Calculated properties

- ScFe5 (P6/mmm), +4.5% shear, axes [1-100] and [11-20]: DFT (PBEsol) density of states within about 0.2 eV of the Fermi level 0.905 states/eV per atom, spin polarisation near the Fermi level 1.13 %, largest spin moment on one atom 1.905 μB, energy relative to the unstrained cell 7.349 meV/atom, shear stress 4.045 GPa
- LaCoAl6 (P4/mmm): DFT-LDA density of states within about 0.2 eV of the Fermi level 0.416 states/eV per atom
- MoCoNi2Si5 (Imm2): DFT-LDA density of states within about 0.2 eV of the Fermi level 0.552 states/eV per atom
- TiNb4 (I4/m): r2SCAN meta-GGA density of states within about 0.2 eV of the Fermi level 1.504 states/eV per atom
- Heusler GdAg2In, +4.5% shear, axes [110] and [001]: vdW-DF-cx+U+SOC density of states within about 0.2 eV of the Fermi level 0.360 states/eV per atom, largest spin moment on one atom 6.883 μB, largest orbital moment on one atom, in size 0.001 μB
- Ti3Mo4 (I4/mmm): optPBE-vdW density of states within about 0.2 eV of the Fermi level 1.114 states/eV per atom
- Cu2SnGeO6 (Pmm2), -0.5% biaxial strain parallel to (001): r2SCAN+D3(BJ) density of states within about 0.2 eV of the Fermi level 0.458 states/eV per atom, energy relative to the unstrained cell 0.524 meV/atom, mean in-plane stress, positive in tension -1.024 GPa
- PbGeSi (P-3m1), +1.2% biaxial strain parallel to (0001): mTASK density of states within about 0.2 eV of the Fermi level 0.424 states/eV per atom
- Cu3AsSe4 (I-42m), +5.4% shear, axes [100] and [001]: r2SCAN meta-GGA density of states within about 0.2 eV of the Fermi level 0.278 states/eV per atom, energy relative to the unstrained cell 6.943 meV/atom, shear stress 1.900 GPa
- FeZn2Al3Ga3 (P-62m): DFT-LDA density of states within about 0.2 eV of the Fermi level 0.460 states/eV per atom
- NbNi2Sn (Fm-3m): DFT (PBEsol) density of states within about 0.2 eV of the Fermi level 0.591 states/eV per atom, mean Fermi velocity 3.977 10⁵ m/s, shear modulus (Hill average) 42.60 GPa, Young's modulus (Hill average) 119.0 GPa, elastic constant C11 212.3 GPa, elastic constant C12 181.9 GPa
- Ti6PdSe2 (P-62m), lattice parameters set to Zr6PdSe2 values: N12 density of states within about 0.2 eV of the Fermi level 0.912 states/eV per atom
- SbAl4PAs4 (Imm2): r2SCAN meta-GGA density of states within about 0.2 eV of the Fermi level 0.206 states/eV per atom
- Sc4CdCu2Zn (R-3m), +0.75% biaxial strain parallel to (0001): DFT (PBEsol) density of states within about 0.2 eV of the Fermi level 0.885 states/eV per atom, energy relative to the unstrained cell 1.156 meV/atom, mean in-plane stress, positive in tension 1.333 GPa
- MgCuAgZn6 (Cm), +1.5% biaxial strain in the (010) plane: DFT (PBEsol) density of states within about 0.2 eV of the Fermi level 0.275 states/eV per atom, mean in-plane stress, positive in tension 1.191 GPa
- Ag4Al3 (I4mm), +2.4% biaxial strain parallel to (001): WC density of states within about 0.2 eV of the Fermi level 0.418 states/eV per atom
- ScSb (P6_3/mmc): r2SCAN meta-GGA density of states within about 0.2 eV of the Fermi level 0.188 states/eV per atom, mean Fermi velocity 4.938 10⁵ m/s, shear modulus (Hill average) 43.23 GPa, Young's modulus (Hill average) 107.6 GPa, elastic constant C11 108.4 GPa, elastic constant C12 44.32 GPa
- AlB2-type MoB2: DFT (PBEsol) density of states within about 0.2 eV of the Fermi level 0.482 states/eV per atom, mean Fermi velocity 6.568 10⁵ m/s
- InBi2Se4 (R-3m): DFT-LDA density of states within about 0.2 eV of the Fermi level 0.532 states/eV per atom
- Ta2Cr3C2N3 (P3m1), -1.5% biaxial strain parallel to (0001): DFT (PBEsol) density of states within about 0.2 eV of the Fermi level 0.229 states/eV per atom, energy relative to the unstrained cell 9.975 meV/atom, mean in-plane stress, positive in tension -11.68 GPa
- CeAuGe (P6_3mc), -2.4% biaxial strain parallel to (11-20): DFT-LDA (remark: doubtful: the average over energy may be far from the value at the Fermi level itself, and can even change the other way) density of states within about 0.2 eV of the Fermi level 3.223 states/eV per atom
- B2Al2NP3 (P3m1), +1% uniaxial strain along [11-20], other dimensions held: r2SCAN-L density of states within about 0.2 eV of the Fermi level 0.029 states/eV per atom
- Rh5Ge (C2/m), at 6 GPa: r2SCAN meta-GGA density of states within about 0.2 eV of the Fermi level 1.077 states/eV per atom
- Ni2SSe2 (R-3m), at 3 GPa: r2SCAN+rVV10 density of states within about 0.2 eV of the Fermi level 0.589 states/eV per atom